Simulation summary

At the DD-r²SCAN level, a Ge–N defect pair (Ge_Al–N_O) in corundum (aluminum oxide) (ground-state configuration in each charge state) (remark: not checked against measurements) shows a lowest principal elastic dipole moment at charge 0 (positive sign: defect expands the lattice) of 4.4 eV, an intermediate eigenvalue of the elastic dipole tensor in charge state 0 (positive for lattice expansion) of 5.2 eV and an elastic dipole tensor, max. principal value (q = 0, > 0 for expansion) of 6.8 eV.